DFT results

crystal & space group & system & functional & result \\
\hline
Ag2HgGeS4 & I-42m & - & PET-OMAD-S (machine-learned potential) & lowest optical-branch frequency at the BZ center (negative for an imaginary mode) 31.91 cm⁻¹ \\
Sc2SbAsO6 & R3m & +1.6% biaxial strain parallel to (10-10), zero out-of-plane strain & DFT-r2SCAN & lowest optical-branch frequency at the BZ center (negative for an imaginary mode) 73.56 cm⁻¹ \\
CsBaCO3F & P-6m2 & - & DFT-PBEsol & lowest optical-branch frequency at the BZ center (negative for an imaginary mode) 65.61 cm⁻¹; orientationally averaged electronic relative permittivity εr,∞ 2.596; orientationally averaged refractive index in the long-wavelength limit 1.611; optical anisotropy Δn (ne − no) -0.110 \\
MgZnTe2 & P-4m2 & -2.25% biaxial strain in the (001) plane & r2SCAN+D4 & lowest optical-branch frequency at the BZ center (negative for an imaginary mode) 41.62 cm⁻¹; orientationally averaged electronic relative permittivity εr,∞ 6.251; orientationally averaged refractive index in the long-wavelength limit 2.500; optical anisotropy Δn (ne − no) -0.014 \\